formula & symmetry & system & functional & remark & surface energy [J/m²] & observed \\
\hline
Al2NP & #115 & (1 0 0) facet, 5.3 Å film & DFT-r2SCAN & - & 1.33 & - \\
Ru2Ir & Immm & (100) surface, 8.1 Å film & RPBE & doubtful: it includes the strain energy of another functional's geometry & 2.93 & - \\
LiNbO3-type LiTaO3 & - & (11-20) facet, 10.2 Å film & DFT (LDA) & - & 1.59 & - \\
defect stannite ZnIn2Se4 & - & (1 0 1) facet, 5.1 Å film & PBE+D3 & doubtful: it includes the strain energy of another functional's geometry & 0.50 & - \\
CuBS2 & #122 & (1 1 0) facet, 5.3 Å film & DFT-PBEsol & - & 0.44 & - \\
Cd2Sn3O8 & #12 & (1 1 0) facet, 10.9 Å film & DFT-PBE & - & 0.90 & - \\
CoAl7 & C2/m & (010) surface, 7.1 Å film & DFT-PBEsol & - & 1.30 & - \\
Ti2NP & #166 & (11-20) facet, 4.8 Å film & DFT (LDA) & doubtful: it includes the strain energy of another functional's geometry & 2.18 & - \\
wurtzite AlP & - & (10-10) facet, 13.5 Å film & vdW-DF-cx & doubtful: it includes the strain energy of another functional's geometry & 1.01 & - \\
EuCo2Si2 & #139 & (1 0 1) facet, 10.9 Å film & DFT-PBE & - & 1.77 & - \\
YSc2InN4 & #119 & (1 0 0) facet, 11.5 Å film & PET-OMAD-S (machine-learned potential) & - & 1.04 & - \\
NbMo2 & #69 & (0 1 0) facet, 11.3 Å film & SevenNet-0 (machine-learned potential) & - & 2.27 & - \\
MgZn3S4 & P3m1 & (11-20) surface, 5.7 Å film & RPBE & doubtful: it includes the strain energy of another functional's geometry & 0.38 & - \\
ordered Mg0.75Zn0.25O & #166 & (11-20) facet, 6.0 Å film & DFT-PBE & - & 1.87 & - \\
TiTaNb2C4 & #99 & (1 1 0) facet, 6.6 Å film & DFT-PBEsol & - & 1.70 & - \\
RuCoAl2 & #123 & (1 1 0) facet, 8.2 Å film & DFT-PBEsol & - & 2.49 & - \\
Ge2N2O & #36 & (0 1 0) facet, 5.8 Å film & DFT-PBE & - & 1.44 & - \\
ordered AlP0.5As0.5 & #160 & (11-20) facet, 9.9 Å film & revPBE+D3(BJ) & doubtful: it includes the strain energy of another functional's geometry & 1.18 & - \\
rutile SnO2 & #136 & (1 0 0) facet, 7.2 Å film & revPBE & doubtful: it includes the strain energy of another functional's geometry & 0.88 & - \\
ZnAl3C3 & #160 & (11-20) facet, 8.4 Å film & vdW-DF & doubtful: it includes the strain energy of another functional's geometry & 1.94 & - \\
rock-salt ZrN & Fm-3m & (001) surface, 18.2 Å film & PET-MAD-S 1.6 (machine-learned potential) & - & 1.41 & - \\
ZrO2 & #62 & (0 0 1) facet, 9.7 Å film & DFT-r2SCAN & - & 0.86 & ZrO2 (monoclinic, P21/c): mean surface energy 2.9 J/m² (surface enthalpy, hydrated surface, averaged over facets, calorimetry on nanoparticles) \\
hexagonal LaCl3 & - & (0001) facet, 10.8 Å film & DFT-PBE & doubtful: it includes the strain energy of another functional's geometry & 0.33 & - \\
HfTiGe2 & P21/m & (010) surface, 7.6 Å film & DFT-PBEsol & - & 1.73 & - \\
Fe & #225 & (1 1 1) facet, 9.8 Å film & EAM (force field) & - & 1.25 & Fe (bcc, Im-3m): mean surface energy 2.1 J/m² \\
MnZnOS & #156 & (11-20) facet, 3.6 Å film & PET-OMat-S (machine-learned potential) & - & 0.40 & - \\
Nb2CN & R-3m & (10-10) surface, 4.5 Å film & DFT-PBE & doubtful: it includes the strain energy of another functional's geometry & 2.78 & - \\
ordered Hf0.25Ti0.75N & #123 & (1 1 0) facet, 4.3 Å film & PET-OMAD-S (machine-learned potential) & - & 1.36 & - \\
SnGeSb2Te5 & #8 & (0 1 0) facet, 6.2 Å film & PET-OMat-S (machine-learned potential) & - & 0.05 & - \\
FeB-type TiSi & - & (0 0 1) facet, 10.0 Å film & CHGNet 0.3.0 (machine-learned potential) & - & 1.47 & - \\
BaSrTiO4 & #107 & (1 0 0) facet, 9.8 Å film & DFT-r2SCAN & doubtful: it includes the strain energy of another functional's geometry & 1.06 & - \\
CrFeCoSi & F-43m & (110) surface, 4.0 Å film & DFT-PBE & - & 2.27 & - \\